a-Al2O3 slab with 7.2 surface OH per nm², reaction O-H* + Mo(NMe2)4 → O-Mo(NMe2)3* + HNMe2 (Mo(NMe2)4 = tetrakis(dimethylamido)molybdenum) at a full inhibitor layer of (dimethylamino)trimethylsilane (bound by SiMe3(NMe2) + H* → SiC3H9* + C2H7N; 2.7 per nm²), lateral cell area: 1.11 nm²
functional: optB88-vdW//r2SCAN+rVV10
remark: not checked against measurements; one patch of a glass that a learned potential made; the slab has a lower form
ΔE_TS (vs. separated reactants): 1.62 eV
energy barrier with respect to the adsorbed state: 2.56 eV
ΔE‡ shift of the TS level by the inhibitor (inhibited − uninhibited, best site on each): 2.85 eV
reaction energy with the products still adsorbed, referenced to the separated reactants: 1.09 eV
net reaction energy with reactants and products at infinite separation: 1.50 eV

amorphous SiO2 with 4.1 OH per nm², reaction O-H* + Ru(EtCp)(dmpd) → O-Ru(EtCp)* + Hdmpd (Ru(EtCp)(dmpd) = (2,4-dimethylpentadienyl)(ethylcyclopentadienyl)ruthenium) at a full inhibitor layer of (dimethylamino)trimethylsilane (bound by SiMe3(NMe2) + H* → SiC3H9* + C2H7N; 2.8 per nm²), less one molecule per cell,, 1.45 nm² cell
functional: rev-vdW-DF2//r2SCAN+rVV10
remark: not checked against measurements; one patch of a glass that a learned potential made; the slab has a lower form; the top may be a constrained point on the way into the layer
ΔE_TS (vs. separated reactants): 1.21 eV
ΔE‡ shift of the TS level by the inhibitor (inhibited − uninhibited, best site on each): 1.72 eV

clean Cu(111), reaction [C5HF6O2]* + HfCp(NMe2)3 → NMe2* + [C5HF6O2]Hf(C5H5)(NMe2)2* (HfCp(NMe2)3 = (cyclopentadienyl)tris(dimethylamido)hafnium) at a full inhibitor layer of hexafluoroacetylacetone (enol) (bound by Hhfac → C5HO2F6* + ½ H2; 2.7 per nm²), less one molecule per cell,, lateral cell area: 1.48 nm²
functional: r2SCAN+rVV10
remark: not checked against measurements
ΔE_TS (vs. separated reactants): 0.00 eV
energy barrier with respect to the adsorbed state: 1.24 eV
reaction energy with the products still adsorbed, referenced to the separated reactants: -0.67 eV

clean W(110), reaction Zr(NMe2)4 → C8H23N4Zr* + H* (by C-H scission; Zr(NMe2)4 = tetrakis(dimethylamido)zirconium) at a full inhibitor layer of bis(dimethylamino)dimethylsilane (bound by SiMe2(NMe2)2 → SiC4H12N* + C2H6N*; 1.3 per nm²), less one molecule per cell,, lateral cell area: 1.48 nm²
functional: optB88-vdW//r2SCAN+rVV10
remark: not checked against measurements; its electronic state is in doubt
ΔE_TS (vs. separated reactants): -1.80 eV
energy barrier with respect to the adsorbed state: 0.42 eV
ΔE‡ shift of the TS level by the inhibitor (inhibited − uninhibited, best site on each): 1.29 eV
reaction energy with the products still adsorbed, referenced to the separated reactants: -2.65 eV

a-Si3N4 surface bearing 4.3 NH2 groups and 4.3 NH groups per nm², reaction Mo(CO)6 → Mo(CO)5* + CO at a full inhibitor layer of 2,2,6,6-tetramethyl-3,5-heptanedione (enol) (bound by Hthd + NH2* → C11H19O2* + NH3; 1.7 per nm²), lateral cell area: 1.16 nm²
functional: ωB97M-V//r2SCAN+rVV10
remark: not checked against measurements; from a constrained structure, not a true saddle; its edge-sharing tetrahedra may be unusually reactive; one patch of a glass that a learned potential made; the slab has a lower form
ΔE_TS (vs. separated reactants): 5.10 eV
energy barrier with respect to the adsorbed state: 5.60 eV
ΔE‡ shift of the TS level by the inhibitor (inhibited − uninhibited, best site on each): 4.53 eV

clean Ru(0001), reaction MoO2Cl2 → MoOCl2* + O* at a full inhibitor layer of butanethiol (bound by BuSH → C4H9S* + ½ H2; 5.7 per nm²), less one molecule per cell,, lateral cell area: 1.57 nm²
functional: rev-vdW-DF2//r2SCAN+rVV10
remark: not checked against measurements; the inhibitors move aside, over an unknown barrier; the top may be a constrained point on the way into the layer
ΔE_TS (vs. separated reactants): -0.19 eV
ΔE‡ shift of the TS level by the inhibitor (inhibited − uninhibited, best site on each): 2.33 eV

a-TiO2 slab with 4.1 surface OH per nm², reaction O-H* + HfCl4 → O-HfCl3* + HCl at a full inhibitor layer of 3-hexyne (bound by hexyne + H* → C6H11*; 2.7 per nm²), less one molecule per cell,, lateral cell area: 1.46 nm²
functional: optB88-vdW//r2SCAN+rVV10
remark: not checked against measurements; an unconfirmed saddle; one patch of a glass that a learned potential made
ΔE_TS (vs. separated reactants): -1.30 eV
energy barrier with respect to the adsorbed state: 0.85 eV
ΔE‡ shift of the TS level by the inhibitor (inhibited − uninhibited, best site on each): 0.08 eV

clean Mo(110), reaction MoO2Cl2 → MoOCl2* + O* at a full inhibitor layer of aniline (bound by aniline → C6H6N* + ½ H2; 2.6 per nm²), lateral cell area: 1.54 nm²
functional: rev-vdW-DF2//r2SCAN+rVV10
remark: not checked against measurements; the inhibitors move aside, over an unknown barrier
ΔE_TS (vs. separated reactants): -0.48 eV
ΔE‡ shift of the TS level by the inhibitor (inhibited − uninhibited, best site on each): 4.17 eV
reaction energy with the products still adsorbed, referenced to the separated reactants: -0.64 eV

a-HfO2 (6.7 OH/nm²) after the reaction O-H* + Ru(EtCp)2 → O-Ru(EtCp)* + EtCpH, reaction Ru(EtCp)* + H2 → RuH(EtCp)* + H* (with that H on an atom that held the fragment), lateral cell area: 1.19 nm²
functional: rev-vdW-DF2//r2SCAN+rVV10
remark: not checked against measurements; one patch of a glass that a learned potential made; the reference surface relaxed to a lower form
ΔE_TS (vs. separated reactants): 0.58 eV
reaction energy with the products still adsorbed, referenced to the separated reactants: 0.56 eV

phosphosilicate glass with one P to eight Si (modelled as Si32P4O74), reaction Si-O + HBr → Si-Br + H-O of one molecule with one Si-O bond, at one 1.63 Å bond picked for a low transition state, with the attacked Si bonded to 4 O, and the leaving O to 2 Si at an angle of 127° to the bond
functional: rev-vdW-DF2 on r2SCAN+rVV10 geometries
remark: barely checked against measurements; the glass is a bond-switching model; probably about 0.2 eV too low, to judge by coupled cluster on molecules
saddle-point energy (isolated molecule + pristine glass taken as zero): 0.61 eV
E_act with respect to the molecule's most favorable state next to the bond: 0.84 eV

Si22C22O33H66 supercell representing low-k OSG (SiCOH) with one terminal methyl per Si, reaction Si-O + NH3 → Si-NH2 + H-O of one molecule with one Si-O bond, single typical site: bond length 1.63 Å, Si under attack with 3 O and 1 C neighbors, departing O with 2 Si neighbors and a bond angle of 148°
functional: PBE0-D3(BJ) on r2SCAN+rVV10 geometries
remark: barely checked against measurements; the glass is a bond-switching model; probably about 0.2 eV too low, to judge by coupled cluster on molecules
saddle-point energy (isolated molecule + pristine glass taken as zero): 1.62 eV
E_act with respect to the molecule's most favorable state next to the bond: 1.64 eV

pristine TiN(100), reaction [C4H12NSi]* + Hf(NMe2)4 → NMe2* + [C4H12NSi]Hf(NMe2)3* (Hf(NMe2)4 = tetrakis(dimethylamido)hafnium) at a full inhibitor layer of bis(dimethylamino)dimethylsilane (bound by SiMe2(NMe2)2 → SiC4H12N* + C2H6N*; 1.1 per nm²), less one molecule per cell,, lateral cell area: 1.78 nm²
functional: r2SCAN+rVV10
remark: not checked against measurements; from a constrained structure, not a true saddle; its electronic state is in doubt
ΔE_TS (vs. separated reactants): 2.02 eV
energy barrier with respect to the adsorbed state: 5.09 eV

bare C54 TiSi2(001) surface, reaction Mo(C6H6)2 → C12H11Mo* + H* (by C-H scission), lateral cell area: 1.57 nm²
functional: RPBE//r2SCAN+rVV10
remark: r2SCAN+rVV10 missed its lab check on barriers; a structure isn't fully relaxed; the saddle may be that of another motion; the slab has a lower form
ΔE_TS (vs. separated reactants): 1.97 eV

hydroxylated (-111) surface of monoclinic ZrO2, with 4.5 bridging OH groups per nm², reaction O-H* + Ru(tmm)(CO)3 → O-Ru(CO)3(tmm·H)* (Ru(tmm)(CO)3 = tricarbonyl(trimethylenemethane)ruthenium) at a full inhibitor layer of aniline (bound by aniline + OH* → C6H6N* + H2O; 2.3 per nm²), less one molecule per cell,, lateral cell area: 1.33 nm²
functional: rev-vdW-DF2//r2SCAN+rVV10
remark: not checked against measurements; other bonds change too
ΔE_TS (vs. separated reactants): 0.34 eV
energy barrier with respect to the adsorbed state: 1.14 eV
ΔE‡ shift of the TS level by the inhibitor (inhibited − uninhibited, best site on each): -0.05 eV
reaction energy with the products still adsorbed, referenced to the separated reactants: 0.03 eV